Crystal; Symmetry; System; Functional; Mean radial shift ⟨Δr⟩ of the defect's first neighbours (negative if inward) [angstrom]; max. displacement of host atoms [angstrom]
Al2PAs; P3m1; neutral P vacancy, 36-atom cell; PBEsol; -0.223; 0.563
TiIrO4; P-42_1m, #113; neutral point defect v(Ti), 24 atoms/cell; r2SCAN; 0.150; 0.265
CoNiB2; Amm2, #38; neutral point defect v(Co), 24 atoms/cell; PBE; 0.020; 0.119
ZnGeNAs; P3m1, #156; neutral point defect As(Ge), 36 atoms/cell; PBE; 0.085; 0.085
TiCoSi; P31m, #157; neutral point defect v(Ti), 27 atoms/cell; PBE; -0.035; 0.392
CuAl6; C2/m, #12; neutral point defect v(Al) (next to 11 Al and 1 Cu), 28 atoms/cell; PBE; -0.051; 0.128
WMoSe2Te2; P-6m2, #187; neutral point defect v(Se), 24 atoms/cell; rVV10; -0.070; 0.079
SnWS2TeSe; P3m1, #156; neutral point defect Te(Se), 24 atoms/cell; rVV10; 0.207; 0.581
Tl3AsSe2S; Cm; neutral As vacancy, 28-atom cell; PBE; -0.680; 1.884
MoSeTe; P-6m2, #187; neutral point defect Se(Mo) (next to 6 Te), 24 atoms/cell; rev-vdW-DF2; 0.256; 0.423
Zr4C3N; Pm-3m, #221; neutral point defect v(Zr) (next to 4 C and 2 N), 32 atoms/cell; PBEsol; 0.107; 0.128
In4Al2As3Sb3; P1, #1; neutral point defect v(Sb) (next to 4 In), 24 atoms/cell; PBEsol; -0.231; 0.868
A15 Nb3Ge; Pm-3n; neutral Nb vacancy, 32-atom cell; PBEsol; 0.001; 0.196
NaCuAs; P6_3/mmc, #194; neutral point defect v(Na), 24 atoms/cell; PBE; 0.000; 0.025
TaNbO5; P2/m; neutral O vacancy (site 1 of 6), 28-atom cell; PBEsol; 0.074; 0.404
Ta3Nb4VN8; Cm, #8; neutral point defect Va(Nb) (site 3 of 4), 32 atoms/cell; r2SCAN; 0.098; 0.148
Hf2TiCN2; P3m1; neutral Ti vacancy, 24-atom cell; r2SCAN; 0.093; 0.114
monoclinic zirconium(IV) oxide; P2_1/c, #14; neutral point defect v(Zr), 24 atoms/cell; PBE; 0.184; 0.353
L12 TiPd3; -; neutral point defect v(Pd), 32 atoms/cell; PBEsol; -0.045; 0.050
CuPt-ordered InAlP2; R3m, #160; neutral point defect v(P) (next to 1 Al and 3 In), 28 atoms/cell; PBE; -0.208; 0.436
R8 elemental silicon; R-3, #148; neutral point defect v(Si) (site 2 of 2), 32 atoms/cell; PBEsol; 0.045; 0.716
InGaAl2O6; R3, #146; neutral point defect Ga(In), 40 atoms/cell; PBEsol; -0.109; 0.156
TiWN2; Cm, #8; neutral point defect W(Ti) (site 2 of 2), 24 atoms/cell; PBE; -0.011; 0.028
YTi2Ga4; I4/mmm, #139; neutral point defect v(Ga), 28 atoms/cell; LDA; -0.028; 0.159
Ta3Nb2VN6; P3, #143; neutral point defect Va(N) (next to 1 Nb, 3 Ta and 1 V), 36 atoms/cell; PBE; -0.005; 0.091
Ru4CoNiAl6; Cmmm, #65; neutral point defect Co(Al) (14-fold site), 36 atoms/cell; PBEsol; -0.019; 0.051
TaWSi4; Cmmm; neutral Ta-on-Si antisite (next to 5 Si, 2 Ta and 3 W), 36-atom cell; PBEsol; 0.053; 0.069
Hf3TaSe7Te; P3m1, #156; neutral point defect v(Se) (site 7 of 7), 36 atoms/cell; PBE+D3(BJ); 0.269; 0.290
Ti4Si3Ge; P2/m; neutral Ti vacancy (site 2 of 2), 32-atom cell; PBEsol; -0.055; 0.113
lithium hexafluoromanganate(IV) (Li2MnF6); P4_2/mnm, #136; neutral point defect v(F) (site 1 of 2), 36 atoms/cell; PBEsol; 0.226; 0.387
Ti2ZnSn; Pmmm; neutral Zn vacancy, 32-atom cell; PBEsol; -0.005; 0.062
WMo3S6Se2; P3m1; neutral Se vacancy (next to 3 W), 36-atom cell; PBE+D3(BJ); -0.060; 0.070